Computed values

Compound & Case & Functional & Remark & Average S–Si ICOHP of added S bonded to 2 Si [eV] & Average S–Si ICOBI of added S atoms coordinated to 2 Si \\
\hline
a rearranged form of bare C54-TiSi2(001), after adsorbing 15.3 S per nm² & 1.57 nm² cell & r2SCAN+rVV10 & a rebuilt layer, which a real surface needn't reach; from a provisional projection & -6.40 & 0.90 \\